Simulation summary

Within DFT-HSE06, BaSr<sub>4</sub>Au<sub>2</sub>O<sub>8</sub> (space group I4/mmm) is found to have an enthalpy of mixing ΔH<sub>mix</sub> from the I4/mmm end members Ba<sub>5</sub>Au<sub>2</sub>O<sub>8</sub> and Sr<sub>5</sub>Au<sub>2</sub>O<sub>8</sub> of -8.857 meV per atom.